r2SCAN run on Fe3B in Pnma, +2% biaxial strain in the (010) plane finished: magnetic moment per atom = 1.83 μ_B/atom